When monoclinic La2Ni2I [P21/m, No. 11] is calculated with r²SCAN+rVV10, the D_calc is 6.72 g/cm^3, the decomposition energy ΔEd (compound minus competing phases) is -69 meV atom⁻¹, the energy of cohesion is 4.72 eV/atom and the electronic density of states at the Fermi level N(EF) is 0.63 per eV per atom. We ran r²SCAN+rVV10 on monoclinic NiZrSe2 [P21/m, No. 11] (spin-restricted) and found that its D_calc is 6.62 g/cm^3, its energy of cohesion is 5.19 eV/atom and its electronic density of states at the Fermi level N(EF) is 0.116 per eV per atom.